{"compound": "Sr₂Sb", "space_group": "I4/mmm", "method": "r2SCAN, harmonic", "lowest Γ-point optical phonon frequency (r2SCAN, negative if imaginary) [1/cm]": 63, "maximum Γ-point phonon frequency ω_max (r²SCAN, no non-analytic term correction) [1/cm]": 141, "lowest wavenumber of the cell-doubling phonons calculated with r2SCAN (negative if imaginary) [1/cm]": 32, "softest unstable phonon frequency calculated with the r2SCAN functional (negative, or 0 if there is none) [1/cm]": 0, "highest r2SCAN phonon frequency [1/cm]": 155, "average phonon frequency (r2SCAN) [1/cm]": 90}
{"compound": "Ti₆RuCu₃", "space_group": "P4/mmm", "method": "r2SCAN+rVV10", "net magnetization [Bohr magnetons per atom]": 0.00}
{"compound": "Ni₂Be₉B", "space_group": "R3m", "method": "r2SCAN", "cell volume per atom [A^3/atom]": 7.8}
{"compound": "Pd₂Au₇P", "space_group": "Cmmm", "system": "non-spin-polarized", "method": "r2SCAN", "formation enthalpy [eV per atom]": -0.07}
{"compound": "NbMo₂Te₅I", "space_group": "R3m", "system": "gap: HSE06, wavelength: 589, thickness: 500", "method": "r2SCAN+rVV10", "theoretical Kane energy EP of the lowest direct interband transition [eV]": 0.01}
{"compound": "LaMn₃Cr₄O₁₂", "space_group": "Im3̄", "method": "r2SCAN", "mass density [g/cm³]": 5.79, "signed distance to the hull of all other phases (positive above) [meV/atom]": -9, "energy of cohesion [eV per atom]": 5.60}
{"compound": "FeSn₂", "space_group": "I4/mcm", "method": "PBE", "formation enthalpy [eV per atom]": 0.01}
{"compound": "MgBe2Se3", "space_group": "Cmc21", "method": "r2SCAN", "formation enthalpy [eV per atom]": -1.08}